Tl2Cd2TeO6 (C2/m) / r²SCAN+rVV10 / E_f: -1.16 eV atom⁻¹
ZrSnS2 (P63/mmc) / DFT-PBEsol / E_f: -1.16 eV atom⁻¹